Simulation summary

| Crystal | Space group | Case | Functional | Remark | Result |
|---|---|---|---|---|---|
| MnFe2Al | I4/mmm | Si substituting for Al, 1 in 8 | DFT (r2SCAN) | doubtful: the moment doesn't fit the electron count, so bands are partly filled on this k-mesh | net magnetic moment of the simulation cell (spin only) 2.127 μB; highest spin magnetic moment among all atomic sites 3.158 μB |
| K2BeGeCl6 | R3 | - | DFT (PBEsol) | - | modulus of rigidity (Hill average) 3.14 GPa; Hill-averaged Young's modulus 8.35 GPa; elastic stiffness coefficient c11 16.65 GPa; elastic stiffness coefficient c12 8.47 GPa; elastic stiffness coefficient c13 5.96 GPa; elastic stiffness coefficient c33 7.30 GPa |
| rock-salt lead(II) telluride | Fm-3m, #225 | Mg incorporated on the Pb sublattice (Mg_{Pb}), 1 out of 16 | PET-OMat-S (machine-learned potential) | - | substitution energy -0.64 eV |
| SrAu₃Zn₂ | P6/mmm, #191 | - | rMS-RPBEl | - | electronic density of states near the Fermi level (within about 0.4 eV) 0.379 states/eV per atom |
| Ta₆OsRu | P4/mmm, #123 | - | DFT (PBEsol) | doubtful: two programs disagree under PBEsol | 589 nm extinction coefficient 3.234; 193 nm extinction coefficient 2.946 |
| Hf₅In (10-10) | P-62m, #189 | slab thickness = 14.1 Å | DFT (r2SCAN) | - | E_surf 2.23 J m-2 |
| MgSc₄PdCu₂ | R-3m, #166 | - | DFT (PBEsol) | - | formation energy from the elements -0.34 eV per atom |
| Y₂NiF₈ (110) | C2/m, #12 | slab thickness = 5.5 Å | DFT (r2SCAN) | - | highest spin magnetic moment among all atomic sites 1.748 μB |